Simulation summary

compound & space group & case & functional & remark & on-site IFC of F (softest axis) [eV/Å²] & intermediate principal value of the onsite force-constant tensor Φii of the fluorine atom [eV/Å²] & largest eigenvalue of the on-site force-constant matrix of F [eV/Å²] \\
\hline
3C-SiC & F4̄3m, no. 216 & fluorine in an interstitial position (Fᵢ), charge state +1 & r2SCAN & rough, as an atom is too loosely held to be harmonic & 1.7 & 6.3 & 42.9 \\